{"compound": "rhombohedral BaF6Re", "space_group": "R-3, no. 148", "method": "PBEsol", "net moment [μB per atom]": 0.38}
{"compound": "hexagonal Al3CeCo2", "space_group": "P6/mmm, no. 191", "method": "SevenNet-0 (machine-learned potential)", "elastic constant C44 [GPa]": 56.49, "Poisson's ratio (Hill average)": 0.331, "longitudinal speed of sound in a polycrystal [km/s]": 5.481, "transverse speed of sound in a polycrystal [km/s]": 2.757, "elastic Debye temperature [K]": 365.9}
{"compound": "monoclinic LiNb13O33", "space_group": "C2/m, no. 12", "system": "[100], [010] shear strain component = +2.25%", "method": "r²SCAN", "remark": "doubtful: the cells may differ in a second way, such as a distortion that only some of them made, so their differences needn't come from the stated change", "mean electron mass [electron masses]": 0.89}
{"compound": "rhombohedral S2Se2Sn7Te3", "space_group": "R-3m, no. 166", "method": "mBEEF", "remark": "doubtful: it includes the strain energy of another functional's geometry", "energy of formation [eV per atom]": -0.26}
{"compound": "triclinic Ge2MgO5", "space_group": "P-1, no. 2", "method": "MACE-MPA-0 (machine-learned potential)", "remark": "without LO-TO splitting", "top optical phonon [cm⁻¹]": 777}
{"compound": "Ti6NiAl", "space_group": "Pm-3", "method": "PET-OMat-S (machine-learned potential)", "energy of formation [eV per atom]": -0.21}
{"compound": "hexagonal Ga3Ge2NiSc3", "space_group": "P-62m, no. 189", "method": "SG4", "volume [Å³ per atom]": 16.5}
{"compound": "tetragonal Mg4NSb2", "space_group": "I4/mmm, no. 139", "system": "in the Mg4Bi2N lattice", "method": "PET-OMat-S (machine-learned potential)", "elastic constant C44 [GPa]": 28.43, "Poisson's ratio (Hill average)": 0.287, "longitudinal speed of sound in a polycrystal [km/s]": 4.509, "transverse speed of sound in a polycrystal [km/s]": 2.466, "elastic Debye temperature [K]": 296.8}
{"compound": "monoclinic PdSe3Si", "space_group": "C2/m, no. 12", "system": "under uniaxial strain of -2% in the [100] direction", "method": "HSE06", "calculated smallest direct gap [eV]": 2.073}
{"compound": "SnSi3CGe3", "space_group": "P3m1", "method": "rSCAN", "density of states within about 0.2 eV of the Fermi level [states/eV per atom]": 0.035}
{"compound": "tetragonal BaCdGa2Zn", "space_group": "I-4m2, no. 119", "method": "PBEsol+D3", "density of states within about 0.2 eV of the Fermi level [states/eV per atom]": 0.412}
{"compound": "Mg2CdS2Te", "space_group": "Cmc21", "system": "+3% biaxial strain in the (001) plane", "method": "HSE06", "calculated band gap [eV]": 2.81}